rhombohedral Rh3F4 in R3
functional: DFT-r2SCAN
volume per atom: 12 A^3/atom

Ti3CoOs in I4mm
functional: DFT-PBEsol
ρ: 9.31 g/cm³
ΔE vs. competing phases: 2 meV atom⁻¹
DOS(E_F): 0.51 per eV per atom

tetragonal FeNi2Au in P4/nmm
functional: DFT-r2SCAN
ρ: 12.15 g/cm³
ΔE vs. competing phases: 127 meV atom⁻¹
crystal binding energy relative to isolated atoms: 4.31 eV/atom
DOS(E_F): 0.65 per eV per atom

orthorhombic ScCr2As2 in Pnma
functional: r2SCAN+rVV10
maximum on-site magnetic moment: 3.52 μ_B
volume magnetization μ_0M: 0.00 T
Fermi-level spin polarization magnitude: 0.00 %
magnetic energy difference ΔE = E_other − E_FM (lowest-energy other order): -253 meV per magnetic atom

tetragonal Co2NiPd in P4/mmm
functional: DFT-r2SCAN
net magnetic moment μ: 1.3 Bohr magnetons per atom

cubic PtZnSi(210) in F-43m
functional: DFT-r2SCAN
surface energy: 1.2 J/m²

Be5BO5N in P3m1
functional: AFQMC on cohesion (with the RPA's size correction)
AFQMC cohesive energy: 6.22 eV/atom
relative correlation contribution to the cohesive energy: 25 %

FeAl2Ge in P42/mnm, (001) surface
functional: DFT-r2SCAN
surface energy: 1.4 J/m²

rhombohedral ordered Ti2Co3RhIn1.5Ga0.5 in R-3m
functional: DFT-r2SCAN
volume per atom: 14 A^3/atom

tetragonal ThMn2GaGe in I4mm
functional: DFT-r2SCAN
bulk elastic modulus: 95 GPa

tetragonal Ba3Mo2O5Cl2 in I4/mmm
functional: DFT-HSE06
calculated minimum direct band gap: 2.63 eV
ρ: 5.87 g/cm³
ΔE vs. competing phases: 143 meV atom⁻¹

monoclinic ZnTiSb2O6 in P21/c
functional: r2SCAN+rVV10
ρ: 4.55 g/cm³
ΔE vs. competing phases: 79 meV atom⁻¹
crystal binding energy relative to isolated atoms: 4.93 eV/atom

wurtzite beryllium oxide in P63mc
functional: Slack's formula on r2SCAN's elastic constants
phonon thermal conductivity at T = 300 K (Slack model): 129.9 W m⁻¹ K⁻¹
measured: thermal conductivity 250 W/(m K) (substrate)

orthorhombic BaMnO2 in Pna21
functional: DFT-HSE06
calculated VBM–CBM gap: 2.7 eV

orthorhombic BPN2 in Pmn21
functional: DFT-r2SCAN
volume per atom: 9 A^3/atom

Mg2Sc2O5 in P-1
functional: DFT-r2SCAN
ρ: 3.72 g/cm³
ΔE vs. competing phases: 64 meV atom⁻¹
crystal binding energy relative to isolated atoms: 6.25 eV/atom